crystal, system, method, remark, "common logarithm of the reaction probability per surface collision from the gas phase at 300 °C, layer blocking not included"
reaction MoHCp(CO)3* → MoHCp(CO)2* + CO* on Mo(110) precovered with 11.4 H per nm², supercell area of 1.75 nm², harmonic transition-state theory on rev-vdW-DF2, "this method missed its lab check on clean surfaces' barriers; the saddle has no imaginary mode on a rigid slab; DFT didn't follow the whole path; the saddle is mainly another motion than the bond's breaking; may be too fast, as any rise to the separated fragments isn't counted", 0.0
surface reaction HCOOH_ads → COOH_ads + H_ads on Ru(0001) with 2.9 × 10¹⁴ cm⁻² of preadsorbed CH2CHCH2, supercell area of 1.02 nm², harmonic transition-state theory on RPBE//rev-vdW-DF2, any barrier to entering the layer is left out, -11.7